{"compound": "AuInS₁₆Zn₁₄", "space_group": "I4̄2m", "method": "r²SCANh", "theoretical SOC-corrected band gap [eV]": 2.17, "calculated density [g/cm3]": 4.49, "formation energy ΔEcp relative to the most competing phases [meV/atom]": 35}
{"compound": "Lu3Al5O12", "space_group": "Ia-3d", "method": "r2SCAN", "V/N [Å^3/atom]": 10.5}